Q: What does WC give for substitutional Mn on the W site in hexagonal tungstic oxide (space group P6/mmm) (on 1 of 6 sublattice sites) (remark: doubtful: it includes the strain energy of another functional's geometry)?
A: The energy of substitution is 5.79 eV.

Task: estimate the r²SCAN result for the (101) facet of CaNi$_2$Cu$_4$ intermetallic (space group I4/mmm) (7.6-Å-thick slab).
Answer: specific surface energy 1.73 J/m2

Q: What does HSE06 give for substitutional Ti on the Cr site in CuAl2-type dichromium boride (on 1 of 16 sublattice sites)?
A: The energy of substitution is -1.23 eV.

Task: estimate the optB88-vdW result for substitutional Bi on the Sb site (5-fold site) in Sr$_2$MgPd$_4$Sb$_3$ (strontium magnesium palladium antimonide) (space group P$\bar{4}$m2) (16.7% Bi substitution).
Answer: electronic DOS in a window of about ±0.4 eV centered on the Fermi energy 0.445 states/eV per atom